Computed values

low-density amorphous InGaZnO$_4$ (4.75 g/cm³), In atom (bonded to 4 O; 3.90 Å from the defect) at interstitial H (charge -1; as H on metal; nearest metals Ga at 1.6 Å, Zn at 2.1 Å, Ga at 3.2 Å, Zn at 3.4 Å and In at 3.7 Å) by LAK on r²SCAN geometries (remark: such values missed their lab check, which had only other elements; a learned potential made the glass; usually not the lowest form at this charge) → indium-115 quadrupolar coupling C_Q 181 MHz